First-principles data

MoSeS on WSeS was studied in r2SCAN+rVV10, where its adhesion energy equals 17.54 meV Å⁻², its interlayer spacing equals 3.376 Å and its interface dipole potential step equals 0.049 eV.
Within r²SCAN, a largely disordered PtY gate electrode on amorphous ZrO2 (remark: a learned potential made the glass; this method failed its lab check) is found to have an EWF of 3.467 eV.
the tetragonal Hf3Ge(100)/cubic SrTiO3(100) interface was studied in r2SCAN+rVV10 with HSE06 band edges (remark: this method failed a lab check: a barrier's change between two metals on one substrate), where its φBn equals 0.15 eV and its φBp equals 3.18 eV.
Within r2SCAN+rVV10 with HSE06 band edges, Pbcn V2C(010) on R-3m MgAl2Se4(0001) (remark: this method failed a lab check: a barrier's change between two metals on one substrate) is found to have a φBn of -0.22 eV and a φBp of 2.18 eV.